Si₂GeSn in P3m1, no. 156 / SCAN / volume: 23.9 Å³ per atom